GGA-PBEsol run on Li4HCl2Br (P2/m, no. 10) finished: formation energy from the elements = -1.4 eV per atom
WC run on Ga4SbAsBi2 (I-4) finished: formation energy from the elements = -0.1 eV per atom
SevenNet-l3i5 (machine-learned potential) run on gallium monoxide (Immm, no. 71) finished: formation energy from the elements = -1.4 eV per atom
r²SCAN+D3(BJ) run on aluminum tantalate (I41md, no. 109) finished: formation energy from the elements = -3.2 eV per atom
HSE run on L21 Zr2TiAl (remark: doubtful) finished: formation energy from the elements = -0.3 eV per atom
r²SCAN run on Fe8Co3Ni (C2/m, no. 12) finished: formation energy from the elements = -0.1 eV per atom
DFT-LDA run on InAlSe2 (Cc) (remark: doubtful: it relaxed to a cell whose proportions differ from the given one's by over 8%) finished: formation energy from the elements = -0.6 eV per atom
PBEsol+D3(BJ) run on GaGeAs (R-3m, no. 166) (remark: doubtful: it includes the strain energy of another functional's geometry) finished: formation energy from the elements = -0.1 eV per atom
r²SCAN run on Cd2HgS2Te (P3m1, no. 156) finished: formation energy from the elements = -0.5 eV per atom
GGA-PBEsol run on Cu2HgSiS2Se2 (Fmm2) finished: formation energy from the elements = -0.4 eV per atom
mBEEF run on calcium hafnate (Cmcm, no. 63) finished: formation energy from the elements = -3.6 eV per atom [experimental value: CaHfO3 (Pnma): formation enthalpy = -3.755 eV/atom (298 K)]
r²SCAN run on CdAlBiSe (R3m, no. 160) finished: formation energy from the elements = -0.4 eV per atom
GGA-PBEsol run on Ca2ZnSn (P4/mmm, no. 123) finished: formation energy from the elements = -0.5 eV per atom
SOGGA run on MoRhCu4 (F-43m, no. 216) finished: formation energy from the elements = 0.1 eV per atom
r²SCAN+rVV10 run on CrRh2 (Immm, no. 71) (remark: not the ground state; doubtful: a missing or small moment may come from starting with too little spin, or none) finished: formation energy from the elements = 0.1 eV per atom
mBEEF run on CsRb2LaI6 (R3, no. 146) finished: formation energy from the elements = -1.9 eV per atom